Simulation summary

Formula & System & Method & Remark & Result \\
\hline
substrate-free Hf$_{0.5}$Zr$_{0.5}$O$_2$ film with a thickness of 8 cation layers, cut parallel to the (011) plane of the polar Pca21 crystal & polar axis c, Hf and Zr in alternate planes, with 3 × (O replaced by NH) on each face per 37 Å² cell & HSE06 on r²SCAN+rVV10 geometries & not checked against measurements; includes the effect of the field from its faces' net charge; it may have no barrier to the lower form; rough, as the bare film leaves this phase; only metastable & substitution energy relative to the clean slab, per O replaced by NH, with NH$_3$ as reactant and H$_2$O as by-product (negative if exothermic) 1.260 eV \\
substrate-free ZrO$_2$ film with a thickness of 8 cation layers, cut parallel to the (011) plane of the polar Pca21 crystal & polar axis c, with 1 × (O replaced by 2 F) on each face per 38 Å² cell, faces named by its polarization as cut & r²SCAN+rVV10 & not checked against measurements; the film left that phase as it relaxed, and what it became depends on the search; rough, as the bare film leaves this phase & reaction energy relative to the bare film per O replaced by 2 F, consuming HF and releasing H$_2$O (negative if favorable) -2.262 eV \\
substrate-free HfO$_2$ film with a thickness of 6 cation layers, cut parallel to the (001) plane of the polar Pca21 crystal & polar axis c, with 1 × (O replaced by NH) on each face per 26 Å² cell, faces named by its polarization as cut & r²SCAN on r²SCAN+rVV10 geometries & not checked against measurements; the film left that phase as it relaxed, and what it became depends on the search; rough, as the bare film leaves this phase & substitution energy relative to the clean slab, per O replaced by NH, with NH$_3$ as reactant and H$_2$O as by-product (negative if exothermic) 1.128 eV \\